According to SevenNet-l3i5 (machine-learned potential), SrAl$_2$Ge$_2$O$_8$ [P-3] has a volume per atom of 15 Å^3/atom.
At the vdW-DF3-opt1 level, TiV$_3$ [P4/mmm] shows a K$_0$ of 170 GPa.
At the PET-MAD-S 1.6 (machine-learned potential) level, Ga$_3$AlNSb$_3$ [Pm] shows a volume per atom of 23 Å^3/atom.
At the rSCAN level, Lu$_3$Zr [Pm-3m] (remark: doubtful) shows a Fermi velocity averaged over the Fermi surface of 2.250 10⁵ m/s.
According to DFT (PBEsol), Co$_3$PtN [Pm-3m] (-1% biaxial strain parallel to (001)) has a volume per atom of 10 Å^3/atom.
According to rMS-RPBEl, InAlSe$_3$ [Cc] has a ΔE$_f$ of -0.7 eV/atom.
At the DFT (PBEsol) level, Cu$_5$InTe [P4/mmm] shows a mean density of states in a window of roughly ±0.2 eV centred on E$_F$ of 0.289 states/eV per atom, a G$_{Hill}$ of 33.80 GPa, a Young's modulus (Voigt–Reuss–Hill average) of 91.73 GPa, a C$_{11}$ of 128.1 GPa, a C$_{12}$ of 89.96 GPa and a C$_{13}$ of 93.54 GPa.
At the r2SCAN meta-GGA level, Cu2Ni4Sn3Sb3 [R32] shows a mean density of states in a window of roughly ±0.4 eV centred on E$_F$ of 0.405 states/eV per atom, a max. Γ phonon freq. (computed cell) of 252.7 cm⁻¹ and an energy of mixing ΔE$_{mix}$ (reference states: Ni$_2$SnSb and Cu$_2$SnSb, both in space group P-6m2) of -2.671 meV per atom.
At the r²SCAN+D3(BJ)-ATM+SOC level, SrPd$_7$ [Fm-3m] shows a mean density of states in a window of roughly ±0.2 eV centred on E$_F$ of 1.289 states/eV per atom.
At the PET-MAD-S 1.6+D3(BJ) (machine-learned potential) level, In$_3$GaTe$_2$Se$_2$ [R3m] (+0.75% shear deformation between [1-100] and [11-20]) shows a lowest q = 0 optical phonon frequency ν$_{opt}$ (minus sign if imaginary) of 18.84 cm⁻¹.
At the r2SCAN meta-GGA level, Na$_2$Al$_2$SSe$_3$ [C2] (cell parameters taken from Ag$_2$Al$_2$SSe$_3$) shows a nearest-neighbor distance averaged over all atoms of 2.373 Å and an average of the 4 shortest interatomic distances from the Na site of 2.691 Å.
At the SevenNet-0 (machine-learned potential) level, Sr$_3$Ca$_3$GeS$_8$ [R-3m] shows a volume per atom of 26 Å^3/atom.